First-principles data

DFT-r2SCAN predicts that Zn3Ta2O8 [C2/c] (temperature: 50, grain: 3) has a lattice thermal conductivity along c at 50 K by the Boltzmann equation in r2SCAN of 79.43 W/(m K). DFT-r2SCAN predicts that K2SiAs2 [Ibam] (temperature: 50) has a lattice thermal conductivity along c at 50 K by the Boltzmann equation in r2SCAN of 19.18 W/(m K).